Simulation summary

Ni₆SiGa (P4/mmm) by PET-OMat-S (machine-learned potential) → energy of formation -0.4 eV/atom
TiVCo₂Sb₂ (P4̄m2) by optB86b-vdW → energy of formation -0.4 eV/atom
YZrIn2 (Fm-3m) by TM → energy of formation -0.4 eV/atom
NaSr₂AcTe₄ (P2/m) by MACE-MPA-0 (machine-learned potential) → energy of formation -1.6 eV/atom
Zn₃CdSSe₂Te (P1) by r2SCAN meta-GGA → energy of formation -0.8 eV/atom
K2NaTiOF5 (I4mm) by r2SCAN meta-GGA → energy of formation -3.3 eV/atom
KLiS (P6̄m2) by optPBE-vdW → energy of formation -1.3 eV/atom
La2CoNiSe6 (R-3) by rSCAN → energy of formation -1.2 eV/atom
ZrWIr₆ (P4/mmm) by HSE06 hybrid DFT (remark: doubtful: it includes the strain energy of another functional's geometry) → energy of formation -0.7 eV/atom
BaPb2S3 (Immm) by DFT (PBEsol) → energy of formation -1.1 eV/atom
MgPb₃SnSe₅ (R3m) by r2SCAN+SOC (remark: doubtful: it includes the strain energy of another functional's geometry) → energy of formation -0.7 eV/atom
InGa2PAs2 (Imm2) by r2SCAN+D3(BJ) (remark: doubtful: it includes the strain energy of another functional's geometry) → energy of formation -0.4 eV/atom